Relaxed structures from a DFT study of S on As's site at the As core of the 30° Shockley partial in AlAs (F-43m)

They can include metastable forms and reference structures, such as a clean host or a free molecule. Learned potentials proposed many of the starting structures, and made any amorphous part.

The defect in the dipole's cell (Al288As287S, net moment 1 μB), relaxed in r2SCAN:
576
Lattice="21.4726 -19.6914 0.9582 20.3661 19.6914 -0.876 0 0 16.0645" pbc="T T T"
As 12.511 9.414 -0.378
Al 14.849 10.228 -0.255
Al 28.769 10.251 -0.311
As 17.217 6.142 -0.207
As 24.187 6.134 -0.177
Al 26.499 6.95 -0.231
Al 19.543 6.953 -0.174
As 19.518 9.414 -0.187
As 26.467 9.409 -0.233
Al 21.84 10.23 -0.181
As 14.877 12.692 -0.228
Al 17.21 13.508 -0.153
Al 24.163 13.511 -0.175
Al 24.257 3.675 -0.121
As 21.846 12.695 -0.145
As 17.277 15.968 -0.062
As 24.186 15.99 -0.097
Al 15.181 0.406 0.034
Al 22.066 0.399 0.024
Al 19.608 16.802 -0.039
As 12.914 -0.437 0.097
Al 26.908 -2.862 0.221
Al 12.982 -2.896 0.269
As 29.342 -6.953 0.382
As 31.692 -3.598 0.369
Al 10.74 -6.259 0.469
Al 31.671 -6.082 0.473
As 10.738 -3.845 0.478
As 8.401 -6.995 0.599
Al 6.121 -2.887 0.712
Al 34.047 -2.819 0.827
S 6.208 -0.435 0.86
Al 3.996 0.409 0.952
As 41.282 -0.426 1.068
Al 38.98 0.412 1.132
As 34.214 -0.375 1.227
As 4.268 2.85 1.205
Al 6.606 3.692 1.286
As 6.659 6.148 1.377
Al 34.545 3.75 1.477
As 34.586 6.199 1.512
As 32.237 3.022 1.634
Al 9.008 6.934 1.551
Al 11.348 10.266 1.608
As 11.429 2.815 1.668
As 13.703 6.135 1.707
Al 29.953 7.014 1.657
As 29.937 9.461 1.676
Al 13.755 3.673 1.781
Al 27.723 3.684 1.827
As 20.707 6.133 1.841
As 27.663 6.146 1.769
Al 23.025 6.948 1.831
Al 16.036 6.952 1.787
As 16.022 9.413 1.765
As 22.993 9.407 1.823
Al 18.351 10.227 1.819
Al 25.308 10.221 1.782
As 25.298 12.682 1.819
As 9.499 -0.595 1.929
As 30.081 -0.429 1.917
As 18.455 2.861 1.887
As 25.42 2.859 1.891
Al 20.774 3.675 1.9
As 18.367 12.689 1.856
Al 20.689 13.507 1.875
Al 23.06 16.799 1.949
As 23.255 -0.422 2.034
Al 18.597 0.407 2.043
Al 25.561 0.402 2.001
As 20.742 15.97 1.961
As 16.292 -0.414 2.083
Al 11.693 0.387 2.059
As 18.763 -16.817 2.209
Al 21.076 -15.987 2.171
As 21.145 -13.528 2.248
Al 21.139 -6.149 2.248
As 21.079 -3.693 2.175
Al 16.426 -2.87 2.201
Al 23.396 -2.877 2.18
Al 16.526 -12.689 2.307
Al 23.467 -12.709 2.257
As 16.531 -10.234 2.33
As 23.493 -10.25 2.282
Al 18.844 -9.42 2.284
Al 25.82 -9.433 2.326
As 18.822 -6.964 2.264
As 25.813 -6.973 2.295
Al 14.177 -6.156 2.343
As 14.125 -3.698 2.29
As 28.098 -3.69 2.269
Al 30.421 -2.83 2.305
Al 32.213 0.67 2.302
Al 28.141 -6.148 2.365
Al 9.555 -2.955 2.448
As 30.497 -10.279 2.467
Al 11.893 -9.444 2.46
As 11.877 -6.996 2.489
As 32.84 -6.946 2.512
Al 7.232 -6.184 2.611
Al 35.184 -6.158 2.728
As 7.242 -3.718 2.684
As 35.241 -3.697 2.816
Al 37.594 -2.886 2.911
Al 7.584 0.418 2.933
As 2.89 -0.428 2.96
Al 0.576 0.418 3.016
As 37.821 -0.432 3.116
Al 35.518 0.373 3.216
As 7.8 2.849 3.295
As 35.667 2.855 3.444
Al 33.431 6.998 3.539
Al 10.19 3.595 3.61
As 10.179 6.079 3.593
As 12.513 9.417 3.64
Al 31.143 3.827 3.675
As 31.101 6.261 3.662
Al 12.511 6.94 3.692
Al 28.776 10.256 3.697
As 14.942 2.853 3.827
As 28.888 2.86 3.823
As 17.21 6.132 3.81
As 24.191 6.136 3.837
Al 19.537 6.946 3.843
Al 26.502 6.959 3.781
As 19.514 9.406 3.829
As 26.47 9.418 3.78
Al 14.848 10.234 3.762
Al 21.835 10.222 3.836
As 14.869 12.7 3.79
Al 24.158 13.502 3.846
As 21.947 2.857 3.916
Al 17.273 3.673 3.878
Al 24.256 3.677 3.892
As 21.842 12.684 3.873
Al 17.203 13.511 3.867
As 24.203 15.967 3.929
As 19.79 -0.42 4.043
As 26.689 -0.422 4.043
Al 22.09 0.401 4.029
Al 28.993 0.382 3.962
As 17.26 15.972 3.962
Al 19.59 16.804 3.982
Al 15.084 0.401 4.068
As 22.231 -16.815 4.17
Al 17.601 -15.995 4.231
Al 24.561 -15.998 4.181
As 17.604 -3.696 4.203
As 24.576 -3.698 4.21
Al 19.91 -2.875 4.173
Al 26.898 -2.869 4.244
As 12.756 -0.429 4.165
As 17.669 -13.53 4.3
As 24.633 -13.536 4.261
Al 19.983 -12.706 4.263
Al 26.962 -12.708 4.334
As 20.002 -10.246 4.289
As 26.997 -10.244 4.347
Al 15.374 -9.426 4.348
Al 22.322 -9.428 4.286
As 15.352 -6.972 4.334
As 22.307 -6.97 4.264
Al 17.66 -6.151 4.273
Al 24.632 -6.155 4.289
Al 12.954 -2.882 4.294
As 13.068 -10.251 4.437
As 29.346 -6.948 4.397
As 31.707 -3.588 4.381
Al 29.333 -9.424 4.45
Al 10.698 -6.157 4.493
Al 31.676 -6.077 4.486
As 10.651 -3.683 4.512
As 8.391 -6.979 4.605
Al 6.152 -2.903 4.745
Al 34.084 -2.85 4.829
As 6.353 -0.435 4.87
Al 32.282 0.669 4.891
Al 4.049 0.43 4.98
As 41.235 -0.422 5.084
Al 38.93 0.412 5.16
As 4.256 2.88 5.23
As 34.421 -0.442 5.26
Al 6.603 3.692 5.3
As 6.66 6.151 5.388
Al 34.568 3.754 5.476
As 34.594 6.201 5.527
Al 9.005 6.94 5.566
Al 11.347 10.27 5.623
As 11.394 2.786 5.702
As 32.279 3.001 5.654
As 13.694 6.119 5.726
Al 29.947 7.021 5.686
As 29.933 9.466 5.694
Al 13.74 3.651 5.804
Al 27.714 3.687 5.815
As 27.658 6.148 5.782
Al 16.03 6.943 5.803
Al 23.026 6.944 5.846
As 16.017 9.406 5.779
As 22.991 9.402 5.839
Al 18.347 10.222 5.834
Al 25.306 10.212 5.801
As 25.294 12.668 5.84
As 18.464 2.86 5.9
As 25.412 2.859 5.904
Al 20.78 3.674 5.915
As 20.709 6.132 5.856
As 18.364 12.683 5.87
Al 20.685 13.505 5.888
Al 23.052 16.805 5.95
As 16.331 -0.423 6.045
As 30.276 -0.362 5.96
Al 18.625 0.406 6.031
Al 25.529 0.401 6.031
As 20.737 15.967 5.97
As 23.233 -0.426 6.06
As 18.749 -16.817 6.225
Al 21.065 -15.986 6.188
As 21.077 -3.694 6.196
Al 16.44 -2.879 6.202
Al 23.393 -2.879 6.199
Al 11.653 0.378 6.238
As 21.141 -13.526 6.262
Al 16.532 -12.687 6.322
Al 23.464 -12.706 6.27
As 16.533 -10.232 6.349
As 23.494 -10.245 6.296
Al 18.846 -9.42 6.302
Al 25.822 -9.425 6.345
As 18.822 -6.964 6.284
As 25.821 -6.962 6.312
Al 14.187 -6.173 6.345
Al 21.138 -6.151 6.266
As 14.144 -3.717 6.276
As 28.123 -3.667 6.282
Al 30.452 -2.793 6.318
Al 11.896 -9.461 6.449
As 11.887 -7.019 6.445
Al 28.151 -6.132 6.38
As 30.497 -10.275 6.482
As 32.837 -6.943 6.529
Al 7.235 -6.216 6.645
Al 9.542 -3.016 6.628
As 7.231 -3.769 6.733
Al 35.18 -6.156 6.754
As 35.227 -3.695 6.857
Al 37.577 -2.877 6.938
As 2.847 -0.418 6.944
Al 0.556 0.423 7.014
Al 7.362 0.442 6.989
As 9.536 -0.608 7.249
As 37.773 -0.419 7.167
Al 35.47 0.435 7.301
As 7.779 2.861 7.317
As 35.664 2.893 7.472
Al 10.171 3.61 7.635
As 10.174 6.089 7.608
Al 33.428 6.998 7.554
Al 31.12 3.763 7.666
As 31.109 6.215 7.668
Al 12.509 6.944 7.708
As 12.512 9.42 7.654
Al 28.769 10.238 7.721
As 14.966 2.857 7.839
As 28.853 2.885 7.83
As 17.217 6.14 7.825
Al 26.499 6.945 7.801
As 19.513 9.408 7.845
As 26.466 9.402 7.798
Al 14.85 10.229 7.777
As 14.875 12.693 7.804
Al 29.028 0.435 7.913
As 21.947 2.855 7.936
Al 17.287 3.684 7.889
Al 24.258 3.674 7.911
As 24.187 6.131 7.855
Al 19.542 6.95 7.858
Al 21.834 10.221 7.851
As 21.834 12.681 7.888
Al 17.207 13.508 7.88
Al 24.148 13.497 7.859
As 24.17 15.957 7.938
As 26.726 -0.412 8.031
As 17.269 15.968 7.97
Al 19.597 16.804 7.995
As 12.991 -0.464 8.128
As 19.767 -0.418 8.07
Al 15.238 0.413 8.056
Al 22.073 0.398 8.055
As 22.222 -16.81 8.184
Al 24.549 -15.976 8.197
As 17.595 -3.694 8.223
As 24.584 -3.692 8.224
Al 19.904 -2.874 8.192
Al 17.606 -15.987 8.253
As 17.671 -13.524 8.318
As 24.628 -13.519 8.278
Al 19.985 -12.703 8.28
As 20.005 -10.243 8.306
Al 22.325 -9.426 8.302
As 22.312 -6.967 8.28
Al 17.654 -6.151 8.291
Al 24.636 -6.151 8.305
Al 13.018 -2.927 8.301
Al 26.908 -2.862 8.253
Al 26.964 -12.713 8.351
As 26.997 -10.247 8.364
Al 15.366 -9.428 8.367
As 15.343 -6.972 8.355
As 29.342 -6.949 8.414
As 31.693 -3.595 8.402
As 13.053 -10.242 8.455
Al 29.331 -9.424 8.467
Al 10.747 -6.311 8.495
Al 31.672 -6.08 8.505
As 10.779 -3.899 8.498
As 8.401 -7.011 8.629
Al 6.102 -2.898 8.754
Al 34.048 -2.817 8.859
As 6.148 -0.425 8.917
Al 3.908 0.448 9.002
As 41.261 -0.424 9.101
Al 38.967 0.413 9.164
As 4.234 2.89 9.245
As 34.219 -0.374 9.259
Al 6.597 3.684 9.322
As 6.656 6.145 9.412
Al 34.546 3.749 9.51
As 34.586 6.198 9.547
Al 9.002 6.94 9.585
Al 11.347 10.269 9.64
As 11.442 2.82 9.691
As 32.238 3.023 9.667
As 13.708 6.14 9.738
Al 29.953 7.011 9.691
As 29.936 9.458 9.712
As 9.6 -0.617 9.796
Al 13.767 3.68 9.812
As 27.662 6.144 9.803
Al 16.04 6.954 9.82
As 16.022 9.415 9.798
Al 25.308 10.217 9.815
As 25.301 12.674 9.848
As 18.46 2.861 9.919
As 25.42 2.858 9.925
Al 20.778 3.676 9.932
Al 27.723 3.682 9.86
As 20.708 6.133 9.873
Al 23.026 6.946 9.863
As 22.994 9.405 9.854
Al 18.35 10.227 9.852
As 18.363 12.688 9.889
Al 20.685 13.506 9.906
As 30.083 -0.427 9.95
Al 25.561 0.401 10.035
As 20.733 15.967 9.992
Al 23.049 16.801 9.967
As 16.32 -0.418 10.112
As 23.255 -0.422 10.069
Al 11.796 0.402 10.059
Al 18.618 0.408 10.074
As 18.754 -16.816 10.242
Al 21.066 -15.982 10.205
As 21.08 -3.693 10.21
Al 16.444 -2.875 10.232
Al 23.397 -2.877 10.213
As 21.141 -13.523 10.281
Al 16.527 -12.69 10.341
Al 23.463 -12.702 10.291
As 23.491 -10.243 10.316
Al 18.845 -9.422 10.318
As 18.823 -6.965 10.299
As 25.813 -6.971 10.33
Al 21.14 -6.15 10.281
As 14.149 -3.713 10.324
As 28.098 -3.688 10.302
Al 30.421 -2.829 10.338
Al 32.217 0.67 10.334
As 16.532 -10.235 10.365
Al 25.82 -9.431 10.362
Al 14.187 -6.171 10.375
Al 28.141 -6.146 10.399
Al 9.574 -3.021 10.429
As 30.496 -10.274 10.499
Al 11.898 -9.463 10.492
As 11.889 -7.02 10.517
As 32.84 -6.944 10.545
Al 7.242 -6.202 10.651
As 7.257 -3.75 10.71
Al 35.184 -6.157 10.761
As 35.24 -3.696 10.849
Al 7.509 0.407 10.811
Al 37.592 -2.885 10.946
As 2.816 -0.425 11.002
Al 0.533 0.424 11.063
As 37.823 -0.431 11.156
Al 35.519 0.373 11.253
As 7.824 2.821 11.313
As 35.665 2.856 11.479
Al 10.198 3.599 11.637
As 10.183 6.082 11.618
Al 33.432 6.999 11.575
Al 31.143 3.827 11.708
As 31.102 6.261 11.696
Al 12.514 6.944 11.723
As 12.514 9.42 11.671
Al 28.777 10.254 11.737
As 17.214 6.136 11.842
Al 26.503 6.959 11.815
As 26.471 9.418 11.814
Al 14.849 10.236 11.795
As 14.87 12.702 11.823
As 14.95 2.859 11.858
As 21.947 2.858 11.95
As 28.888 2.861 11.857
Al 17.279 3.677 11.909
Al 24.256 3.677 11.925
As 24.192 6.136 11.87
Al 19.54 6.949 11.875
As 19.516 9.408 11.861
Al 21.837 10.224 11.866
As 21.845 12.686 11.901
Al 17.203 13.512 11.9
Al 24.161 13.504 11.869
As 24.211 15.968 11.942
Al 28.993 0.383 11.995
As 17.26 15.972 11.996
Al 19.59 16.805 12.014
As 19.79 -0.419 12.085
As 26.69 -0.421 12.076
Al 15.111 0.408 12.085
Al 22.09 0.402 12.065
As 22.217 -16.809 12.204
Al 24.544 -15.975 12.212
As 17.605 -3.694 12.243
As 24.575 -3.697 12.244
Al 19.912 -2.874 12.209
As 12.797 -0.433 12.162
Al 17.599 -15.994 12.266
As 17.669 -13.529 12.335
As 24.626 -13.519 12.3
Al 19.982 -12.705 12.298
As 20.001 -10.245 12.324
Al 22.322 -9.428 12.322
As 22.307 -6.969 12.299
Al 17.661 -6.151 12.308
Al 24.631 -6.154 12.323
Al 12.967 -2.889 12.314
Al 26.897 -2.869 12.278
Al 26.964 -12.715 12.371
As 26.998 -10.248 12.383
Al 15.374 -9.426 12.385
As 15.353 -6.972 12.374
As 29.346 -6.948 12.43
As 31.706 -3.588 12.414
As 13.068 -10.25 12.478
Al 29.332 -9.425 12.485
Al 10.705 -6.171 12.508
Al 31.676 -6.077 12.52
As 10.67 -3.702 12.504
As 8.395 -6.981 12.65
Al 6.159 -2.893 12.753
Al 34.084 -2.85 12.863
As 6.365 -0.427 12.876
Al 32.283 0.669 12.924
Al 4.057 0.425 12.96
As 41.231 -0.423 13.143
Al 38.928 0.412 13.207
As 4.258 2.874 13.242
As 34.422 -0.443 13.295
Al 6.614 3.656 13.319
As 6.668 6.124 13.419
Al 34.568 3.755 13.511
As 34.594 6.203 13.564
Al 9.008 6.931 13.596
As 11.409 2.811 13.72
As 32.28 3 13.687
Al 29.948 7.023 13.721
As 29.935 9.468 13.732
Al 11.347 10.267 13.656
Al 13.747 3.665 13.836
Al 27.714 3.688 13.849
As 13.7 6.129 13.757
As 27.658 6.15 13.816
Al 16.035 6.95 13.836
As 16.022 9.411 13.811
Al 25.309 10.219 13.833
As 18.461 2.862 13.935
As 25.412 2.86 13.937
Al 20.779 3.676 13.948
As 20.71 6.134 13.889
Al 23.027 6.947 13.879
As 22.994 9.407 13.871
Al 18.351 10.226 13.867
As 18.37 12.687 13.901
As 25.297 12.678 13.868
Al 20.692 13.508 13.917
As 30.277 -0.363 13.993
As 20.749 15.971 14
Al 23.066 16.803 13.962
As 16.312 -0.417 14.09
As 23.231 -0.425 14.096
Al 18.612 0.407 14.07
Al 25.528 0.402 14.065
Al 21.064 -15.985 14.223
As 21.075 -3.693 14.232
Al 16.43 -2.873 14.237
Al 23.391 -2.878 14.233
Al 11.647 0.394 14.181
As 18.747 -16.817 14.261
As 21.14 -13.526 14.299
Al 23.464 -12.706 14.311
As 23.494 -10.245 14.334
Al 18.845 -9.419 14.337
As 18.821 -6.963 14.32
As 25.821 -6.963 14.345
Al 21.137 -6.15 14.301
As 14.131 -3.705 14.317
As 28.123 -3.668 14.315
Al 16.532 -12.685 14.357
As 16.532 -10.231 14.386
Al 25.822 -9.426 14.378
Al 14.181 -6.161 14.381
Al 28.151 -6.133 14.413
Al 30.451 -2.793 14.35
As 30.498 -10.282 14.514
Al 11.894 -9.446 14.487
As 11.879 -6.999 14.486
As 32.837 -6.946 14.562
Al 9.563 -2.987 14.601
Al 7.235 -6.194 14.684
Al 35.18 -6.157 14.787
As 7.242 -3.733 14.754
As 35.228 -3.696 14.891
Al 37.579 -2.879 14.972
As 9.577 -0.603 14.965
As 2.908 -0.422 14.97
Al 7.425 0.4 14.974
Al 0.593 0.419 15.056
As 37.771 -0.42 15.21
Al 35.468 0.435 15.338
As 7.768 2.817 15.362
As 35.665 2.893 15.506
As 10.17 6.07 15.639
Al 33.426 7.005 15.588
Al 10.173 3.582 15.67
Al 31.121 3.763 15.699
As 31.11 6.215 15.701
Al 12.505 6.937 15.74
Al 29.028 0.435 15.945
As 14.959 2.858 15.873
As 28.854 2.886 15.862
Al 17.28 3.684 15.923
As 21.946 2.856 15.969
As 19.758 -0.417 16.106
As 26.727 -0.412 16.063
As 22.235 -16.813 16.215
Al 24.567 -15.997 16.219
Al 19.897 -2.872 16.225
Al 17.607 -15.987 16.288
As 24.635 -13.537 16.314
Al 19.984 -12.703 16.315
As 20.006 -10.244 16.34
Al 22.325 -9.426 16.337
As 22.312 -6.967 16.313
Al 24.636 -6.15 16.337
Al 17.649 -6.146 16.325
As 17.586 -3.688 16.258
As 24.584 -3.692 16.257
As 17.671 -13.525 16.352
Al 26.969 -12.722 16.374
As 26.998 -10.255 16.394
Al 15.363 -9.42 16.4
As 15.337 -6.963 16.39
As 13.05 -10.231 16.491
Al 29.332 -9.43 16.498
